DFT results

Task: estimate the ωB97X-D3(BJ) result for gaseous TaF3Cl2⁻ (doublet, anion of: dichlorotrifluorotantalum).
Answer: smallest F–Ta–F bond angle 104 deg and largest F–Ta–F bond angle 128 deg